First-principles data

Within DFT-r2SCAN, F-43m BP containing 6.7×10²⁰ cm⁻³ of Te_P defects (1.56% of P sites) (neutral dopants arranged periodically, fixed undoped r2SCAN cell, without spin-orbit interaction) (remark: not checked against measurements) is found to have a Fermi velocity relative to that of the undoped band, corrected for supercell zone folding of 1, a band-unfolding weight on the Fermi surface of 98 %, a Te band character at E<sub>F</sub> of 3.3 % and a band weight on replaced host atom (undoped, at FS) of 1.0 %.
Within transition-state theory on HSE06-D3(BJ)//r2SCAN+rVV10 with a ωB97M-V cluster correction, the etch step (*Si)3SiBr + H2O(g) → (*Si)3Si(OH) + HBr(g) (H2O replacing Br) on slab of Si(111) whose top-layer atoms are each capped with one Br (in-plane cell area of 1.15 nm²) (remark: r2SCAN+rVV10 missed its lab check on barriers; a higher saddle may lie on the way) is found to have a log₁₀ of the barrier-crossing rate (s⁻¹ per free site) from the gas phase at 25 °C and 1 Torr of -24.9, a log₁₀ of the barrier-crossing rate (s⁻¹ per free site) from the gas phase at 250 °C and 1 Torr of -13.6, a log₁₀ of the barrier-crossing rate (s⁻¹ per free site) from the gas phase at 600 °C and 1 Torr of -7.5 and a log10 of the forward rate constant (s⁻¹) at 25 °C, starting from the adsorbed reactant of -18.7.
Within ωB97M-V//ωB97X-D3(BJ), the gas-phase ligand exchange Sn(N(CH<sub>3</sub>)<sub>2</sub>)4 + Si<sub>2</sub>H<sub>6</sub> → SnH(N(CH<sub>3</sub>)<sub>2</sub>)3 + CH<sub>3</sub>N(CH<sub>3</sub>)SiH<sub>2</sub>SiH<sub>3</sub> (remark: not checked against measurements) is found to have a ΔH<sub>r</sub>(T = 298 K) of -38.0 kJ/mol, a Δ<sub>r</sub>G(100 °C, 1 bar) of -53.7 kJ/mol, a Δ<sub>r</sub>G(200 °C, 1 bar) of -58.0 kJ/mol, a Δ<sub>r</sub>G(300 °C, 1 bar) of -62.3 kJ/mol and a Δ<sub>r</sub>G(400 °C, 1 bar) of -66.6 kJ/mol.
An O atom (bonded to 2 In and 1 Zn; 2.83 Å from the defect) at an O vacancy (charge +2; the missing O was bonded to 3 In and 1 Zn; nearest metals In at 2.3 Å, In at 2.3 Å, In at 2.6 Å, Zn at 2.7 Å and In at 3.3 Å) in amorphous In-Zn oxide (In:Zn = 2:1) was studied in DFT-r2SCAN (remark: not checked against measurements; a learned potential made the glass; includes a lasting rearrangement of the glass; without the cell's charged background, about 0.2 eV higher per unit of positive charge; with the core hole its sign may differ), where its O 1s binding energy shift without final-state effects, relative to the O average in the defect-free film equals -0.48 eV and its initial-state contribution to the O 1s binding energy shift, referenced to the same atom with no defect present equals 0.21 eV.
A Zn atom (bonded to 4 O; 2.96 Å from the defect) at interstitial H (charge -1; as H on metal; nearest metals Ga at 1.6 Å, Ga at 2.7 Å, Zn at 2.7 Å, Zn at 3.0 Å and Zn at 3.3 Å) in amorphous In-Ga-Zn-O (In:Ga:Zn = 1:2:1) was studied in HSE06 on r2SCAN geometries (remark: such values missed their lab check; a learned potential made the glass; usually not the lowest form at this charge), where its QCC C_Q for Zn-67 equals 19.0 MHz.
Si-site As paired with C-site Cl in 4H-carborundum (P6<sub>3</sub>mc) (4H structure, net charge +1, Cs-symmetric geometry) was studied in DFT-r2SCAN, where its average Cl–Si bond length over 2 bonds to the defect Cl equals 2.201 Å and its net integrated spin magnetization equals 1 μ_B.
Brittle cleavage along a (100) sheet of Cd solutes occupying Cu lattice sites in copper (Fm-3m) (cadmium sheet concentration 3.92/nm², equivalent to 1 in every 4 primitive planar cells, neutral supercell, split at an interlayer distance of 1.79 Å) was studied in DFT-r2SCAN (remark: not checked against measurements), where its Griffith work of fracture after relaxation (both fracture surfaces together) equals 2.81 J/m².
Within DFT-r2SCAN, one additional N atom incorporated in an amorphous Ru<sub>72</sub>B<sub>28</sub> matrix (in one cell, at the highest saddle of the easiest endless path, with nearby atoms Ru 1.90, Ru 1.92, Ru 2.00, Ru 2.03, B 2.05 Å away) (remark: a learned potential made the glass) is found to have a Bader charge on N of -1.00 e, an approximate V̄_N per atom of 7.1 Å^3 and a displacement of the most displaced host atom (B) of 0.78 Å.
O-site F paired with a Ga vacancy in monoclinic gallia (Ga site: 4-fold O coordination, mean distance 1.84 Å, O site: 3-fold Ga coordination, mean distance 1.91 Å, net moment 1 μB (q = -1) and 0 μB (q = -2), metastable geometry for q = -1) was studied in HISS + one-dimensional multiphonon theory with HSE06 coupling (remark: the host also self-traps holes; from an extrapolated curve; other routes probably dominate; such values missed their lab check badly, and real capture can be far faster), where its hole capture cross section by direct multiphonon emission at 300 K for the defect in charge state -2 equals 5e-16 cm².
Within HSE06 ΔSCF on r2SCAN geometries, Hf on La's site next to interstitial O in hexagonal La2O3 (P-3m1) (charge -1, atom: O with 1 Hf at 1.95 Å, 1 O at 2.42 Å and 3 La at 2.52 to 2.53 Å, part of the defect) (remark: such values missed their lab check) is found to have an O 1s core-level shift with respect to the site-averaged pristine bulk value of -0.46 eV.
A surface Ni atom (bonded to 9 Ni, and to N of the adsorbate; 0.1 Å above the adsorbate-free surface's top heavy atom; one of 2 alike) beside the adsorbed product of the step N2H4 → NHNH2* + H* (N2H4 dissociates at a bond to H) on adsorbate-free Ni(111) (adsorbed at an areal density of 1.20/nm²) was studied in PBEsol ΔSCF on r2SCAN+rVV10 geometries (remark: its calibration, in a metal, may not carry over; the product may have lower forms; about the mean of a spin-split line), where its Ni 2p3/2 binding energy (referenced to the Fermi level, calibrated to one measured line) equals 852.07 eV.
Within r2SCAN+rVV10, the band of the rock of CH2 bonded to O and Ru (mixed with the twist of CH2 bonded to O and Ru; one mode per cell) at the reacting site after the step OMe* → H2C=O* + H* (earlier: OMe is adsorbed alone) on bare Ru(0001) (1.0 nm² cell) (remark: the product may have lower forms) is found to have a contribution of the assigned motion to the band of 64 %.
Within DD-r2SCAN + one-dimensional multiphonon theory with HSE06 coupling, Fe on Si's site in Si2N2O (Cmc21) (net spin 4 μB at charge 0 and 5 μB at charge -1) (remark: from an extrapolated curve; such values missed their lab check badly, and real capture can be far faster) is found to have a hole capture cross section by direct multiphonon emission at 300 K for the defect in charge state -1 of 5.2e-15 cm².
ZrI<sub>2</sub> on Al-terminated ZrAl<sub>3</sub>(110) with the ZrAl₃-type (D0₂₃) structure was studied in rev-vdW-DF2, where its shortest Zr–Al bond length between adsorbate and surface equals 2.78 Å, its shortest I–Al bond length between adsorbate and surface equals 3.04 Å and its longest intra-adsorbate Zr-I bond length equals 2.82 Å.
Si–Sn bond cleavage in SiH<sub>2</sub>(OH)-SnH<sub>3</sub> (a cluster model of SiGeSn) by F⁻ in aqueous solution (with 3 extra explicit water molecules and 1 M etchant, via an associative route) was studied in DLPNO-CCSD(T)/CBS//B3LYP-D4 plus ωB97M-V/SMD solvation (remark: this method missed its lab check; no saddle was found, so a constrained structure stands in for it), where its G(TS1) − G(separated reactants) for Si–F formation at 25 °C equals 41.8 kJ/mol.
Within PBE0-D3(BJ)/SMD//B3LYP-D4, the aqueous HO<sub>2</sub>⁻ etch step that breaks the Sn-O bond of the SnO<sub>2</sub> model cluster Sn(OH)<sub>3</sub>-OSn(OH)<sub>3</sub> but not the etchant's O-O bond (explicit solvation by 3 further H2O, 1 mol dm⁻³ etchant, mechanism in which the metal first coordinates the new ligand) (remark: this method missed its lab check; rough, as its top isn't a saddle; the metal has fewer neighbors than in many solids, so may react far more easily than its film; the metal may hold too few waters; ωB97M-V's barriers on metals are below measured ones; forms with a further bridge, which can be much lower, were left out) is found to have a base-10 logarithm of the per-bond Eyring rate in s⁻¹ at 25 °C and an etchant concentration of 1 mol L⁻¹ of 5.8.